DFT results

According to r2SCAN+rVV10, Sr3NbON3 (space group R3m) has a volume of 17.0 Å³/atom.
According to r2SCAN+rVV10, Th3P4-type Nd3Te4 (remark: 4f moments left out) has a magnetic moment of 0.00 μB/atom.
According to r2SCAN+rVV10, Ba8 Br16 O3 (space group Pm, monoclinic) has a volume of 31.0 Å³/atom.
At the r2SCAN+rVV10 level, F1 Pb1 S1 Tl1 (space group R3m, rhombohedral) shows a density of 8.17 g/cm³, an energy above competing phases of 44 meV/atom and a cohesive energy of 3.61 eV/atom.